Calculated properties

- hexagonal Mn3Sn (space group P63/mmc), dilute Te solute: r2SCAN (remark: it replaces Sn; with a chemical potential of -0.16 eV for the replaced atom) heat of solution from its element 0.19 eV
- CsCl-type RuSi (space group Pm-3m), dilute Ga solute: r2SCAN (remark: it replaces Si; with a chemical potential of -1.3 eV for the replaced atom) heat of solution from its element -1.18 eV
- RuSrO3 (space group Pnma), single antimony impurity atom: r2SCAN (remark: it replaces Ru; with a chemical potential of -1.27 eV for the replaced atom) heat of solution from its element -2.23 eV
- alpha-Sn3Co, single nickel impurity atom: r2SCAN (remark: it replaces Co; with a chemical potential of 0.0 eV for the replaced atom) heat of solution from its element -0.41 eV
- theta-Al2Cu, single tellurium impurity atom: r2SCAN (remark: it replaces Al; with a chemical potential of 0.0 eV for the replaced atom) heat of solution from its element 1.32 eV
- C40 NbSi2 (space group P6222), single nickel impurity atom: r2SCAN (remark: it replaces Si; with a chemical potential of -0.3 eV for the replaced atom) heat of solution from its element 0.75 eV
- Ir3CaSi7 (space group R-3c), single scandium impurity atom: r2SCAN (remark: it replaces Ca; with a chemical potential of -2.0 eV for the replaced atom) heat of solution from its element -2.79 eV
- famatinite (Cu3SbS4), single silicon impurity atom: r2SCAN (remark: it replaces Sb; with a chemical potential of -0.85 eV for the replaced atom) heat of solution from its element -2.69 eV
- Nb3B2 (space group P4/mbm), dilute Al solute: r2SCAN (remark: it replaces Nb; with a chemical potential of -0.16 eV for the replaced atom) heat of solution from its element 0.20 eV
- α-Pt2Si, single silver impurity atom: r2SCAN (remark: it replaces Pt; with a chemical potential of -0.92 eV for the replaced atom) heat of solution from its element 0.89 eV
- C40 TaSi2, single germanium impurity atom: r2SCAN (remark: it replaces Si; with a chemical potential of -0.22 eV for the replaced atom) heat of solution from its element 0.29 eV
- Sn2Ag2Ba (space group I4/mmm), single niobium impurity atom: r2SCAN (remark: it replaces Ag; with a chemical potential of -0.04 eV for the replaced atom) heat of solution from its element 1.06 eV
- NiLaBN (space group P4/nmm), dilute O_N: r2SCAN (remark: with a chemical potential of -2.54 eV for the replaced atom) heat of solution from its element -4.77 eV
- V2C (space group P-3m1), dilute Cu solute: r2SCAN (remark: it replaces V; with a chemical potential of -0.28 eV for the replaced atom) heat of solution from its element 2.37 eV
- EuOI (space group P4/nmm), single niobium impurity atom: r2SCAN+rVV10 (remark: it replaces Eu; with a chemical potential of -5.3 eV for the replaced atom) heat of solution from its element -6.10 eV
- δ-SnAu, single antimony impurity atom: r2SCAN (remark: it replaces Sn; with a chemical potential of -0.26 eV for the replaced atom) heat of solution from its element 0.01 eV